[one-shot HSE06 on r2SCAN+rVV10 orbitals and geometries] a free-standing (010) film of 5 cation layers cut from antipolar orthorhombic (Pbca) ZrO2, indexed on a 10.1 × 5.3 × 5.1 Å cell, bare (remark: not checked against measurements; it may have no barrier to the lower form; only metastable): surface energy σ (mean of both faces) = 1.6 J/m², ΔE_tot w.r.t. the bulk P21/c phase = 549.8 meV per cation
[PBEsol on r2SCAN+rVV10 geometries] a free-standing (101) film of 10 cation layers cut from rutile (P42/mnm) GeO2, bare (remark: not checked against measurements): surface energy σ (mean of both faces) = 1.6 J/m², excess energy over the rutile-type (P42/mnm) bulk crystal = 232.8 meV per cation, abs(E_vac(top face) − E_vac(bottom face)) = 0.01 eV
[r2SCAN+rVV10] a free-standing (211) film of 5 cation layers cut from antipolar orthorhombic (Pbca) HfO2, indexed on a 10.0 × 5.2 × 5.0 Å cell, with 3 HF taken up on each face per 89 Å² cell (remark: not checked against measurements): surface energy σ (mean of both faces, relative to the crystal and free HF at 0 K) = 0.4 J/m², excess energy over the bulk monoclinic (P21/c) polymorph and free HF molecules at 0 K = 148.0 meV per cation, bulk energy difference ΔE, parent phase minus monoclinic (P21/c) phase = 24.0 meV per cation, energy of adsorption on the initially bare film, per HF (negative when energetically favoured) = -2.224 eV
[r2SCAN+rVV10] brookite TiO2(001) (Pbca, free-standing slab, 6 cation layers), indexing cell: 9.2 × 5.4 × 5.1 Å, surface substitution: O → 2 Cl, count on each face: 1 per 50 Å² cell (remark: not checked against measurements): surface energy σ (mean of both faces, relative to the crystal and free HCl and H2O at 0 K) = 0.8 J/m², energy of the exchange reaction between the bare film and HCl, evolving H2O, per O replaced by 2 Cl (negative if exothermic) = -1.935 eV, abs(E_vac(top face) − E_vac(bottom face)) = 0.00 eV, change in ionization potential relative to the bare film (from the bulk VBM, averaged over both surfaces) = 1.06 eV
[LDA on r2SCAN+rVV10 geometries] isolated (0001)-oriented La2O3 film with 4 cation layers, taken from the hexagonal P-3m1 structure, Miller indices referred to a 3.9 × 3.9 × 6.1 Å cell, under -2% biaxial strain, clean surfaces (remark: not checked against measurements): surface energy σ (mean of both faces, relative to the equally strained crystal) = 0.9 J/m², energy relative to the bulk hexagonal (P-3m1) phase without strain = 348.6 meV per cation, energy of the equally strained crystal that it was cut from relative to the bulk hexagonal (P-3m1) phase without strain = -2.9 meV per cation, abs(E_vac(top face) − E_vac(bottom face)) = 0.00 eV
[RPBE on rescaled PBEsol geometries] cubic Co (Fm-3m), (5 -1 1) free surface, unreconstructed (100) vicinal (remark: not checked against measurements): surface energy σ = 2.3 J/m²
[r2SCAN+rVV10] a free-standing (110) film of 8 cation layers cut from monoclinic (P21/c) Hf0.5Zr0.5O2, Hf and Zr in alternate planes, with 1 NH3 taken up on each face per 38 Å² cell (remark: not checked against measurements): surface energy σ (mean of both faces, relative to the crystal and free NH3 at 0 K) = 1.1 J/m², excess energy over the bulk monoclinic (P21/c) polymorph and free NH3 molecules at 0 K = 339.9 meV per cation, bulk energy difference ΔE, parent phase minus monoclinic (P21/c) phase = 0.4 meV per cation, energy of adsorption on the initially bare film, per NH3 (negative when energetically favoured) = -1.586 eV
[PBEsol on r2SCAN+rVV10 geometries] a free-standing (100) film of 6 cation layers cut from body-centred tetragonal (P42/mnm) AlN, indexed on a 5.3 × 5.3 × 3.1 Å cell, 2×1 cell, with 3 H2O taken up on each face per 33 Å² cell (remark: the same calculation in r2SCAN+rVV10 missed its lab check): surface energy σ (mean of both faces, relative to the crystal and free H2O at 0 K) = -1.7 J/m², energy of adsorption on the initially bare film, per H2O (negative when energetically favoured) = -2.321 eV